Simulation summary

[G0W0 from r²SCAN (with r²SCAN's spin-orbit coupling added)] MgGeP2 (I-42d, #122): calculated excess of the least direct gap over the band gap by G0W0 with spin-orbit coupling = 0.00 eV